Calculated properties

Crystal & Symmetry & Method & Formation energy [eV/atom] \\
\hline
SnIn$_{2}$ZnP$_{4}$ & I$\bar{4}$ & r2SCAN+rVV10 & -0.31 \\
ordered Mg$_{0.25}$Cd$_{0.75}$S & P$\bar{4}$3m & hybrid DFT (HSE06) & -0.97 \\